Simulation summary

* Zr4SiC3 (P6_3/mmc): r²SCAN net magnetic moment μ 0.00 μB per atom
* NaHf8Cu4Si8As4Te2Se2Cl (I4/mmm): r²SCAN+rVV10 density ρ 8.16 g/cm³, E_compound − E_competing phases 25 meV per atom, cohesive energy of the solid 5.29 eV per atom, N(E_F) 0.17 per eV per atom
* ScPd2Zn (I4/mmm): r²SCAN net magnetic moment μ 0.00 μB per atom
* 2H-WS2, (0001) slab: the study of adsorption in HSE06+D4 (starting from r²SCAN+rVV10's structures) CO adsorption energy (HSE06+D4) -0.13 eV
* LaNi2Rh3 (P6/mmm), (11-21) surface, no spin: r²SCAN surface energy σ 1.93 J m⁻²
* LaFeSi2 (Cmcm): r²SCAN maximum local magnetic moment 2.28 μB, magnetization 0.00 T, unsigned degree of spin polarisation at E_F 0.00 %, FM stabilisation energy against the most favourable competing order -22 meV per magnetic atom
* Mg2Fe3Ni9P7 (P-6): r²SCAN formation energy per atom -0.53 eV per atom
* NaSc2Ti4Nb4N11 (P-3m1), (0001) surface, slab: large: RPBE DFT-RPBE adsorption energy E_ads of O 1.77 eV
* bcc Cr, treated as non-magnetic: r²SCAN formation energy per atom 0.26 eV per atom
* NaSr3O3F (I-43m): GGA-PBEsol cell volume per atom 16.2 Å³/atom
* KBa2IrO6 (P2_1/c): HSE theoretical VBM–CBM gap 1.20 eV
* Cd(OH)F (Pnma): r²SCAN+rVV10 cell volume per atom 11.7 Å³/atom
* stannite Cu2ZnSiTe4 (I-42m): GGA-PBEsol cell volume per atom 26.0 Å³/atom
* Mg2TlSn2As5 (P-4): r²SCAN+rVV10 net magnetic moment μ 0.00 μB per atom
* CsZr8Te9 (P-6m2): r²SCAN (remark: the magnetic order is undecided) net magnetic moment μ 0.00 μB per atom
* LiHgBO3 (P-6): DD-RSH-CAM with spin-orbit coupling theoretical VBM–CBM gap 3.89 eV
* PbMgAl2Mo3O11 (P6_3mc), (11-22) slab: r²SCAN (remark: may be polar) surface energy σ 1.79 J m⁻²
* Hf6IrGa2 (Cmcm): r²SCAN formation energy per atom -0.45 eV per atom
* Sr3Te2Br2 (R-3m), Sr-site Rb (Rb_{Sr}): r²SCAN+rVV10, against HSE06's band edges deepest defect transition level, from the nearer of the VBM and CBM 0.48 eV, energy of the defect's acceptor level (E_VBM = 0) 0.48 eV, classical capture barrier height in the configuration coordinate diagram 1.24 eV, acceptor-related photoluminescence band maximum ħω_max 1.84 eV
* LiZnGaAs2 (I2_12_12_1): r²SCAN+rVV10 formation energy per atom -0.49 eV per atom
* VSbO5 (P2_12_12_1): r²SCAN+U formation energy per atom -1.94 eV per atom
* Rh3ZnGeTe (P4/nmm): r²SCAN G-modulus 29 GPa, modulus of elasticity in tension 73 GPa
* Sc3Ti2Si3 (P6_3/mcm), (10-10) slab: r²SCAN CH4 adsorption energy ΔE_ads in the molecular state from r2SCAN -0.22 eV
* Ta2FeRu3Al2 (P-4m2): r²SCAN net magnetic moment μ 0.00 μB per atom
* Zn3ScN3 (P-3m1), (0001) slab: r²SCAN surface energy σ 0.37 J m⁻²
* Cu2ZnGeTeS3 (Cm): r²SCAN+rVV10 net magnetic moment μ 0.00 μB per atom
* Zr6Fe6Si2P4H (Amm2), treated as non-magnetic: r²SCAN formation energy per atom -0.77 eV per atom
* Na2ZnZrSe4 (Cm): DD-r²SCANH with spin-orbit coupling theoretical VBM–CBM gap 1.51 eV
* CaAl2ThO6 (P2_1/m): r²SCAN density ρ 6.67 g/cm³, E_compound − E_competing phases 29 meV per atom, cohesive energy of the solid 6.78 eV per atom
* Fe3Co2B2 (Cmmm): r²SCAN formation energy per atom -0.19 eV per atom
* La11Se (P4/nmm): r²SCAN+rVV10 net magnetic moment μ 0.01 μB per atom
* Sr6GeAsN2 (Pmn2_1): r²SCAN density ρ 4.36 g/cm³, E_compound − E_competing phases 34 meV per atom, cohesive energy of the solid 3.58 eV per atom, N(E_F) 0.63 per eV per atom